[HSE06-D3//r2SCAN+rVV10] BCl2 on α-cristobalite SiO2(101) with 4.9 single silanols per nm², coverage 0.61 per nm², reacted: split into BOHCl (with OH from the surface, unbound) and Cl (on Si), 1 B-Cl bond opened (remark: the same calculation in r2SCAN+rVV10 missed its lab check; other products may be lower): reaction energy for chemisorption from the gas, with reaction at the surface (negative = exothermic) = -0.97 eV
[r2SCAN ΔSCF] InGaZnO4 in a low-density amorphous state at 5.24 g/cm³, Ga atom (neighbours O at 1.75, 1.80 and 1.80 Å; nearest metal Zn at 2.78 Å; 2.29 Å from the defect) at an O vacancy (charge +2; the missing O was bonded to 2 Ga and 1 Zn; nearest metals Ga at 2.3 Å, Ga at 2.8 Å, Zn at 3.4 Å and In at 4.0 Å) (remark: not checked against measurements; a learned potential made the glass; without the cell's charged background, about 0.2 eV higher per unit of positive charge): Ga 2p XPS binding energy shift vs. the mean over Ga atoms in the defect-free film = 0.93 eV
[LDA] Pca2₁ HfO2 with 3.12% Ca on cation sites, compensated by vacancies on 1.56% of O sites, ε = +2% (biaxial), (111) film, Hf31CaO63 SQS supercell, uniform P reversal along the tetragonal-mediated path (remark: the same calculation in r2SCAN+rVV10 missed its lab check; the tetragonal structure is no minimum here, so the path may pass by others; real films switch at far lower fields): intrinsic coercive field for forward switching, from the steepest slope of the energy path = 12.0 MV/cm, intrinsic coercive field for backward switching, from the steepest slope of the energy path = 9.9 MV/cm
[HSE06] monoclinic HfO2, Ni interstitial, charge +1, spin 1/2, about Ci symmetry, nucleus: O with 4 Hf at 2.14 to 2.28 Å, 2.68 Å from the atom with the most spin, mean of 2 alike: a_iso(¹⁷O) = 3.54 MHz, axial component of the ¹⁷O hyperfine tensor, (A∥ − A_iso)/2 = -0.25 MHz, eQV_zz/h at the ¹⁷O nucleus = -0.91 MHz, EFG asymmetry parameter η = 0.77, spin density integrated over the atom's Voronoi cell = -0.005 electrons, atomic p spin population ρp (PAW sphere) = -0.001 electrons
[r2SCAN] Cu (space group Fm-3m), free-standing (110) slab, 5.06 nm thick,, decomposed using atomic-sphere projections, conduction along [1-10] at 300 K, film of 40 atomic planes: fraction of the ballistic conductance carried by surface states (more than 75% of their weight within 5 Å of the surface) = 1 %
[r2SCAN+rVV10//rev-vdW-DF2] the reaction CCHCCH2O* + O* → CCHCCHO* + OH* on Ru(10-11) (remark: not checked against measurements): surface reaction energy ΔE, each adsorbate in its own cell = 0.19 eV
[harmonic transition-state theory on rev-vdW-DF2] the reaction Si2H6* + Cl* → SiH3SiH2* + HCl* on Ni-terminated δ-Ni2Si(100) (axes b < a < c) (remark: this method missed its lab check on barriers; a bond is so stretched that an adsorbate may be little more than its pieces): log10 kb (s⁻¹ per site, unit coverages) at 300 °C = 9.7
[rev-vdW-DF2//r2SCAN+rVV10] NiAl(110) slab, initially bare, with F surface coverage of 13.0 atoms per square nanometre, removal of one surface atom as NiF2(g), A = 0.92 nm² per surface cell (remark: not checked against measurements; a rebuilt layer, which a real surface needn't reach; an upper bound): removal energy at the easiest site found, with any ligands taken from the surface = 7.22 eV